hybrid DFT (HSE06) predicts that iron ruthenium nitride (FeRuN4) in No. 10 (1 + 1 superlattice) has a ΔE_f of 0.47 eV per atom.

DFT (PBEsol) gives Hf3Zr3CN in No. 149 (2 + 2 superlattice) a near-Fermi-level density of states (DOS, window half-width ≈ 0.4 eV) of 0.776 states/eV per atom.

DFT (PBEsol) predicts that MoWN4 in P-6m2 (1 + 1 superlattice) (remark: doubtful) has a static relative permittivity of 14.4.

PET-OMat-S+D3(BJ) (machine-learned potential) predicts that rock salt silver bromide in No. 225 has a ΔE_f of -0.49 eV per atom. In the lab, it shows a formation enthalpy of -24 kcal/mol (298 K).

DFT-LDA gives Cu2CrSbTe4 in No. 166 (2 + 2 superlattice) a magnetic moment of 0.38 μB per atom.

hybrid DFT (HSE06) predicts that NpAlGa in P6/mmm (1 + 1 superlattice) has a magnetic moment of 1.49 μB per atom.

DFT (PBEsol) predicts that CsKCAs2 in No. 12 (2 + 2 superlattice) has a ΔE_f of 0.06 eV per atom.

DFT-LDA predicts that Zr2Ti2TeSSe6 in Pm (2 + 2 superlattice) has a near-Fermi-level density of states (DOS, window half-width ≈ 0.4 eV) of 0.376 states/eV per atom.